Calculated properties

r2SCAN+rVV10 gives monoclinic ThSb3N (space group P21/m) a volume of 25.9 Å³ per atom.